DFT results

We ran PBEsol on Al_Ti in the TiN(001)–m-ZrO₂(010)–TiN(001) capacitor stack with 5.5 surplus O per nm² (distance to the outermost electrode plane 1.0 Å, interface 1, neighbours: 5 N, 1 O, sheet density 9.2×10¹³ cm⁻²) (remark: one site in one model; the defect moves or rebonds away from this site; not checked against measurements) and found that its formation energy at the electrode's Fermi level (against fcc Al and hcp Ti) is 1.77 eV. When an O atom (bonded to 1 In and 3 Zn at 1.98 to 2.16 Å) in a-InZnO (In:Zn = 1:1) (quenched structure 2, no defects) is calculated with r²SCAN with semicore states (remark: such values missed their lab check; a learned potential made the glass), the quadrupole coupling C_Q of ¹⁷O is 0.89 MHz.